Calculated properties

- H₂O₂* decomposition to OOH* + H* over Ir(111) in the presence of coadsorbed ethylcyclopentadienyl (EtCp) at 1.9 nm⁻², in-plane cell area 1.61 nm²: rev-vdW-DF2 (remark: not checked against measurements; an adsorbed state may be short-lived) reaction energy relative to isolated adsorbed species, without coadsorbate interactions -0.07 eV
- surface reaction H₂O* + O* → 2 OH* on an Rh(111) slab precovered with 11.9 O adatoms per nm², in-plane cell area 1.01 nm²: r²SCAN+rVV10//rev-vdW-DF2 (remark: not checked against measurements; the slab's lower magnetic state isn't used) reaction energy relative to isolated adsorbed species, without coadsorbate interactions 0.86 eV
- the reaction AlClF* → AlCl* + F* on Al-terminated Ni2Al3(10-11): optB88-vdW//rev-vdW-DF2 (remark: this method puts whole depositions too far uphill) reaction energy relative to isolated adsorbed species, without coadsorbate interactions -0.29 eV
- reaction Al(N(CH₃)₂)3* + ZrI₄* → Al(N(CH₃)₂)3I* + ZrI₃* on Al-terminated D023-ZrAl₃(110): r²SCAN+rVV10//rev-vdW-DF2 (remark: this method puts whole depositions too far uphill) reaction energy relative to isolated adsorbed species, without coadsorbate interactions 0.80 eV
- HCHO* → HCO* + H*, Ru(0001), 3.1 Me-amd nm⁻² precoverage, 1.59 nm² cell, Me-amd: N,N'-dimethylacetamidinate: rev-vdW-DF2 (remark: not checked against measurements; an adsorbed state may be short-lived) reaction energy relative to isolated adsorbed species, without coadsorbate interactions -0.37 eV